Q: What does LAK on r²SCAN geometries give for a Ga atom (neighbours O at 1.86, 1.87, 1.88 and 1.88 Å; nearest metal Ga at 2.68 Å; 2.51 Å from the defect) at an O vacancy (charge +2; the missing O was bonded to 2 Ga and 1 Zn; nearest metals Ga at 2.5 Å, Ga at 2.9 Å, Zn at 3.0 Å, Ga at 3.6 Å and In at 3.8 Å) in amorphous InGaZnO4 of low density (4.75 g/cm³) (remark: such values missed their lab check; a learned potential made the glass)?
A: The quadrupole coupling C_Q of ⁷¹Ga is 47.0 MHz and the field-gradient asymmetry η is 0.11.